## Mg3ZnSn2O8 (Imm2)
PBEsol results
computed largest Eg near the Fermi energy: 2.350 eV
computed occupied-unoccupied gap: 2.350 eV

## (100) tetragonal LaIr₂B₂C surface (I4/mmm), 5.8 Å film
HSE06 results
remark: doubtful: it includes the strain energy of another functional's geometry
E_surf: 2.17 J m-2